Simulation summary

[PBEsol] Zr₆CN₂ in P3̄1m, No. 162: lowest ω_opt(Γ) (< 0 if imaginary) = 149.1 cm-1
[PBEsol] TiVC in I4̄m2, No. 119: lowest ω_opt(Γ) (< 0 if imaginary) = 199.4 cm-1
[PET-MAD-S 1.6 (machine-learned potential)] CsK2CdF5 in Immm: lowest ω_opt(Γ) (< 0 if imaginary) = 17.86 cm-1
[PBEsol] SrIrSi in P2₁3, No. 198: lowest ω_opt(Γ) (< 0 if imaginary) = 47.52 cm-1
[PET-OMat-S (machine-learned potential)] Ir2RhAl8 in Immm: lowest ω_opt(Γ) (< 0 if imaginary) = 64.36 cm-1
[PBEsol] In₄GaAs₅ in I4̄, No. 82: lowest ω_opt(Γ) (< 0 if imaginary) = 60.12 cm-1
[PET-OMat-S (machine-learned potential)] SrPd₄Si₄ in I4/m, No. 87: lowest ω_opt(Γ) (< 0 if imaginary) = -46.15 cm-1
[PBEsol] Co₈Ga in I4/mmm, No. 139: lowest ω_opt(Γ) (< 0 if imaginary) = 151.1 cm-1
[PBEsol] Y₆Rh₅Cu in Cmmm, No. 65: lowest ω_opt(Γ) (< 0 if imaginary) = 66.97 cm-1
[PBEsol] Fe₂Co₂Ni in I4mm, No. 107: lowest ω_opt(Γ) (< 0 if imaginary) = 114.8 cm-1
[PET-OMat-S (machine-learned potential)] Ni5Si2 in Cccm: lowest ω_opt(Γ) (< 0 if imaginary) = 71.26 cm-1
[PBEsol] Rb₄SSe in R3̄m, No. 166: lowest ω_opt(Γ) (< 0 if imaginary) = 43.83 cm-1